1. Ca2RuH6 [Fm-3m], (111) surface, 4.1 Å film: PBEsol electron affinity χ 1.25 eV
2. LaZrPd2 [P4/mmm], (110) slab, thickness t = 9.5 Å: HSE06 (remark: doubtful) D(E) averaged from about 0.2 eV below to about 0.2 eV above EF 0.570 states/eV per atom
3. SrCa3Pd4P4 [Pmm2]: r2SCAN (remark: doubtful: the cell's symmetry or starting geometry may have kept it from a lower structure) GH 34.98 GPa, VRH Young's modulus 92.31 GPa
4. hexagonal Na3P [P6_3/mmc], neutral v_Na defect (9-fold site), periodic cell with 24 atoms: r2SCAN net spin magnetization integrated over the cell 1 μ_B, largest on-site spin moment 0.136 μ_B
5. ZrZn3 [P6_3/mmc], (0001) slab, thickness t = 4.3 Å: MS-B86bl (remark: doubtful: it includes the strain energy of another functional's geometry) surface energy σ 1.37 J/m²
6. RhNi [I41/amd], (100) surface, 5.4 Å film: HSE06 D(E) averaged from about 0.2 eV below to about 0.2 eV above EF 0.337 states/eV per atom, spin polarisation in the vicinity of the Fermi level -45.71 %, largest on-site spin moment 1.196 μ_B
7. SrMg2SnSi [I4mm], Sb_Sn defect, on 1 of 5 sublattice sites: MACE-MPA-0 (machine-learned potential) ΔE_sub -0.30 eV
8. Sc2Pt4AlGe [Amm2], (010) slab, thickness t = 8.8 Å: MACE-MPA-0 (machine-learned potential) surface energy σ 1.56 J/m²